Simulation summary

Task: estimate the r2SCAN+rVV10 result for HgP2Sr2 (Cmc2_1).
Answer: E_form -1.01 eV/atom

Q: What does r2SCAN+rVV10 give for PdB2S4O16 (P-1)?
A: The average partial charge on palladium by Bader partitioning is 1.12 e, the average partial charge on boron by Bader partitioning is 2.46 e, the average partial charge on sulfur by Bader partitioning is 4.05 e and the average partial charge on oxygen by Bader partitioning is -1.39 e.

Task: estimate the r2SCAN result for VPdPtAu (P4mm).
Answer: 3d-projected electron count per V site in the occupied bands 3.8, vanadium 3d band centre (filled states only, Fermi level at zero) -1.97 eV, 4d-projected electron count per Pd site in the occupied bands 9.3, palladium 4d band centre (filled states only, Fermi level at zero) -3.13 eV, 5d-projected electron count per Pt site in the occupied bands 9.0 and platinum 5d band centre (filled states only, Fermi level at zero) -3.64 eV

Q: What does r2SCAN give for AuRh4Sc5 (P4/mmm)?
A: The L* is 72, the a* (CIELAB colour) is 10, the CIELAB b* is 19 and the C* (CIELAB color) is 21.

Task: estimate the r2SCAN+rVV10 result for C12H16Cu3N16O2 (C2/m).
Answer: bulk modulus 36 GPa

Task: estimate the r2SCAN result for Ge3SiZr4 (Pm).
Answer: R(450 nm) 44 %, R(550 nm) 46 %, R(633 nm) 51 % and R(650 nm) 52 %

Q: What does r2SCAN+rVV10 give for C26H42N4 (P-1)?
A: The elastic constant C11 is 15.4 GPa, the elastic constant C12 is 11.0 GPa, the elastic constant C13 is 6.4 GPa, the elastic constant C22 is 17.0 GPa, the elastic constant C23 is 7.9 GPa and the elastic constant C33 is 29.8 GPa.

Task: estimate the r2SCAN+rVV10 result for C4H9Br3FMnN (P21).
Answer: electron effective mass along a 6.1 m0 and electron effective mass along b 45 m0

Task: estimate the r2SCAN result for GeRu2Sc (P4/mmm).
Answer: elastic constant C11 307 GPa, elastic constant C12 173 GPa, elastic constant C13 126 GPa, elastic constant C33 334 GPa, elastic constant C44 78.1 GPa and elastic constant C66 117 GPa

Task: estimate the r2SCAN+U result for NiO6Sr2Te (I4/m).
Answer: mean local plus induced spin moment per Ni atom 2 μ_B

Q: What does r2SCAN+rVV10 give for AgBr8CsGa2 (P-3)?
A: The E_above_hull is 0.0 meV per atom, the cohesive energy per atom is 2.93 eV/atom and the ρ_calc is 4.48 g/cc.

Q: What does r2SCAN give for Mo2V3W3 (Immm)?
A: The imaginary part of the interband dielectric function at 3 eV is 21 and the imaginary part of the interband dielectric function at 5 eV is 20.

Task: estimate the r2SCAN result for Mn4N2NiZn (P-6m2).
Answer: E_form -0.35 eV/atom

Q: What does r2SCAN give for Mn4Pd5Cu (Pmmm)?
A: The magnetic moment per atom is 0.00 μB per atom.

Q: What does r2SCAN give for As4AuPt3Sr2 (P-4m2)?
A: The E_form is -0.79 eV/atom.

Task: estimate the r2SCAN result for FeSc2Zr (Imm2).
Answer: E_form 0.04 eV/atom

Q: What does r2SCAN give for Ce3N8Nd5 (R-3m)?
A: The bare plasma frequency ω_pl is 2.15 eV, the root-mean-square Fermi velocity is 2.73 ×10⁵ m/s, the ρλ is 35.2 ×10⁻¹⁶ Ω m², the smallest principal plasma frequency is 1.98 eV, the max. plasma freq. is 2.23 eV and the ρλ product along the best axis is 32.6 ×10⁻¹⁶ Ω m².

Q: What does r2SCAN give for Ag6AlBa2In (C2/m)?
A: The imaginary part of the interband dielectric function at 0.5 eV is 86, the imaginary part of the interband dielectric function at 0.75 eV is 58, the imaginary part of the interband dielectric function at 1 eV is 31, the imaginary part of the interband dielectric function at 1.25 eV is 24, the imaginary part of the interband dielectric function at 1.5 eV is 19 and the imaginary part of the interband dielectric function at 2 eV is 12.

Q: What does r2SCAN+rVV10 give for As2EuPa (R-3m)?
A: The average partial charge on europium by Bader partitioning is 1.38 e, the average partial charge on protactinium by Bader partitioning is 1.83 e and the average partial charge on arsenic by Bader partitioning is -1.61 e.

Q: What does r2SCAN give for CaCu2Ga4Ni (R-3m)?
A: The bare plasma frequency ω_pl is 5.67 eV, the root-mean-square Fermi velocity is 7.93 ×10⁵ m/s, the ρλ is 12.6 ×10⁻¹⁶ Ω m², the smallest principal plasma frequency is 1.53 eV, the max. plasma freq. is 6.86 eV and the ρλ product along the best axis is 8.74 ×10⁻¹⁶ Ω m².

Q: What does r2SCAN with spin–orbit coupling give for C5H7ClN2O3S (P2_1/c)?
A: The SOC-induced valence-band spin splitting is 0.00 meV, the coefficient α of the SOC-induced valence-band spin splitting is 0.00 eV Å, the conduction band spin-splitting energy is 0.00 meV and the SOC-induced spin-splitting parameter α (conduction band) is 0.00 eV Å.

Q: What does r2SCAN give for CaGeIr (P4/nmm)?
A: The computed E_g is 0.00 eV.

Q: What does r2SCAN give for Ca2In8Mg (P4/mmm)?
A: The bare Drude plasma energy is 5.97 eV, the position of the lowest plasmon resonance is 11.28 eV, the −ε_1/ε_2 at 633 nm is 1.5, the solar absorptance of an opaque sample is 18 %, the daylight transmittance of a 10 nm film is 22 % and the spectral width of the hyperbolic regime is 0.00 eV.

Q: What does r2SCAN give for Ge4LaPt2Sr (Amm2)?
A: The bulk modulus is 93 GPa.

Q: What does r2SCAN+U give for cryolite-type F6Na3Ti?
A: The spacing between the uppermost valence band and the next one of like spin is 0.00 eV.

Q: What does r2SCAN give for Pd6Sb2Se (P-62m)?
A: The shortest Pd–Sb distance is 2.64 Å and the shortest Pd–Se distance is 2.66 Å.

Q: What does r2SCAN give for Au3CaSn2 (C2/m)?
A: The elastic constant C11 is 108 GPa, the elastic constant C12 is 67.9 GPa, the elastic constant C13 is 63.9 GPa, the elastic constant C22 is 99.1 GPa, the elastic constant C23 is 54.2 GPa and the elastic constant C33 is 130 GPa.

Task: estimate the r2SCAN result for AsBa5In2 (I4/mcm).
Answer: (ρλ)_max (worst transport axis) 89.9 ×10⁻¹⁶ Ω m² and spin polarization of the current 18 %

Task: estimate the r2SCAN result for Sr3Pt2O6 (C2/c).
Answer: computed E_g 2.24 eV

Task: estimate the r2SCAN result for O6Se2Tc (P2_1/c).
Answer: E_form -1.07 eV/atom

Task: estimate the r2SCAN result for Al2La2Sc (P4/mbm).
Answer: 3p-projected electron count per Al site in the occupied bands 2.4 and aluminum 3p band centre (filled states only, Fermi level at zero) -1.23 eV

Task: estimate the r2SCAN result for Na2TiSi4O11·2H2O (P42_12).
Answer: electron DOS effective mass 31 m0, 300 K effective density of conduction-band states N_C 4.4e+21 per cm³, gap to the next-higher conduction band 0.00 eV, effective hole mass 9.8 m0, density-of-states mass m_d* for holes 15 m0 and effective density of states in the valence band at 300 K 1.4e+21 per cm³